{"formula": "rock-salt CaSe", "sg": "Fm-3m", "case": "at 1.5 GPa", "experiment": "CaSe (NaCl type, Fm-3m) at ambient pressure: band gap = 3.85 eV (single crystal, 2 K, indirect, X conduction band to Γ valence band)", "xc": "HSE", "theoretical band gap [eV]": 2.9}